DFT results

InGaZnO4 (amorphous, low density, 5.24 g/cm³), O atom (neighbours Zn at 1.92 Å (which has 4 O), Zn at 2.00 Å (4 O), In at 2.21 Å (5 O), In at 2.23 Å (6 O)), quenched structure 5, no defects, broadening of 1 eV, energy axis shifted so the ZnO peak matches experiment | r2SCAN with half a core hole (remark: such values missed their lab check; a learned potential made the glass) | leading-edge position of the O K-edge XAS at σ_abs = 0.25 Mb 532.20 eV | center of gravity of the O K-edge absorption from 528 to 548 eV 538.78 eV | O K-edge XANES peak energy (peak 1 of 2) 535.5 eV | energy of the 2nd of 2 maxima in the oxygen K-edge X-ray absorption spectrum 538.6 eV